formula  space group  case  functional  remark  result
cassiterite (tin(IV) oxide)  -  ε_[110] = -1.5%, uniaxial  rigid-ion Morse (force field)  -  E_strained − E_unstrained 3.358 meV/atom; axial stress under uniaxial loading (tensile positive) -6.099 GPa
zinc-blende InSb  F-43m  +1.5% biaxial strain in the (111) plane  TPSS  -  E_strained − E_unstrained 3.136 meV/atom; mean biaxial stress (tension positive) 1.156 GPa
VCo2Zn  P4/mmm  -  r2SCAN  -  average DOS within approximately ±0.2 eV of the Fermi level 1.058 states/eV per atom; ⟨vF⟩ 1.850 10⁵ m/s
β-Ti3Au  Pm-3n  -  MS2  doubtful: it includes the strain energy of another functional's geometry  heat of formation -0.40 eV per atom